Computed values

chromium gallium aluminum oxide CrGa2AlO6 in R3, No. 146 by r2SCAN+rVV10 → maximum local spin moment 2.556 Bohr magnetons
PtAg intermetallic in P-3m1, No. 164, (0001) slab, 9.5 Å film by HSE06 → work function φ 4.6 eV
WRh3 intermetallic in P63/mmc, No. 194, Sr_Rh, 16.7% Sr by r2SCAN → electronic density of states near the Fermi level (within about 0.4 eV) 0.648 states/eV per atom
Pb3S2Se in P21/m, No. 11 by WC → hole effective mass mh* harmonically averaged over directions 0.120 m0
Y3Cu4Zn2 intermetallic in C2/m, No. 12, (110) slab, 11.6 Å film by MACE-MPA-0 (machine-learned potential) → surface energy per unit area 1.1 J/m²
B2F2O3Pb in P31m, No. 157, ultrathin sheet, 1 layer by r2SCAN+rVV10 (remark: doubtful) → conduction band minimum below the vacuum level 6.6 eV
NdCuSi in P63/mmc by WC → electronic density of states near the Fermi level (within about 0.2 eV) 1.631 states/eV per atom, spin polarization around the Fermi energy 81.83 %, maximum local spin moment 3.356 Bohr magnetons
Mg2HfPt3 intermetallic in P-3m1, No. 164, (10-10) slab, 7.9 Å film by r2SCAN → work function φ 3.9 eV